Formula  Symmetry  Method  Highest longitudinal piezoelectric constant e [C m⁻²]  Maximum longitudinal piezoelectric strain constant [pC/N]  Maximum shear piezoelectric coefficient d [pC/N]  Magnitude of d$_h$ [pC/N]  Maximum longitudinal g coefficient [mV m/N]  max. coupling kt² [%]
rhombohedral InAsO$_3$  R3m  DFT (r2SCAN)  0.91  16.5  31.7  2.7  197  8.3
triclinic In$_2$ZnSeS$_3$  P1  r2SCAN+rVV10 and r2SCAN  0.37  5.6  10.4  0.2  67.8  1.9
tetragonal TaCu$_2$AgSe$_4$  P$\bar{4}$2m  r2SCAN+rVV10 and r2SCAN  0.09  3.2  5.8  0.0  55.1  0.3
Co5GaS8  F-43m  r2SCAN+U and HSE06  0.21  1.6  2.8  0.0  12.8  0.2